Calculated properties

Task: estimate the N12-SX result for phosphorus(III) chloride (No. 173) (at 0.5 GPa).
Answer: calculated electronic band gap 5.2 eV

Q: What does HSE give for Ta3PdZn2 (No. 123)?
A: The DOS near EF (about ±0.2 eV) is 0.458 states/eV per atom, the shear modulus (VRH average) is 89.32 GPa, the Hill-averaged Young's modulus is 229.7 GPa, the c11 is 348.7 GPa, the c12 is 83.56 GPa and the c13 is 121.0 GPa.